Calculated properties

When Ba2CoLa2O12Te2 (R-3, #148) is calculated with DFT (PBEsol), the bulk modulus B_0 is 107 GPa. When FrKCl2 (R-3m) is calculated with PBEsol+SOC, the bulk modulus B_0 is 16 GPa. We ran DFT (PBEsol) on Ba2F6Mg (P-3m1, #164) and found that its bulk modulus B_0 is 78 GPa. We ran DFT (PBEsol) on AuCsH3 (I4/mmm, #139) and found that its bulk modulus B_0 is 16 GPa. When Ba6As4BiSb (P31m) is calculated with DFT (PBEsol), the bulk modulus B_0 is 34 GPa. We ran HSE06 hybrid DFT on AuMgSc2 (P4/mmm, #123) and found that its bulk modulus B_0 is 81 GPa. We ran DFT (PBEsol) on Ba2SSr4Te5 (P-1, #2) and found that its bulk modulus B_0 is 36 GPa. When F6LiRbRu (P312, #149) is calculated with SevenNet-0 (machine-learned potential), the bulk modulus B_0 is 27 GPa. When PRh3Y (I4mm, #107) is calculated with PET-OMAD-S (machine-learned potential), the bulk modulus B_0 is 175 GPa. When BGaP2 (P3m1, #156) is calculated with DFT (PBEsol), the bulk modulus B_0 is 110 GPa. When Ti5NbRu6 (Immm) is calculated with DFT (PBEsol), the bulk modulus B_0 is 239 GPa. When BaBiLi (P6_3/mmc, #194) is calculated with SevenNet-0 (machine-learned potential), the bulk modulus B_0 is 32 GPa.